First-principles data

[HSE06@PBE] zinc-blende GaSb (F-43m): calculated min. direct gap = 0.771 eV; vs lab value: band gap = 0.68 eV (zinc-blende, direct)
[HSE06@PBE] β-gallium oxide, (110)-oriented surface, 9.0 Å thick: calculated min. direct gap = 3.444 eV; vs lab value: bulk Ga2O3 (β, monoclinic, C2/m): smallest direct gap = 4.76 eV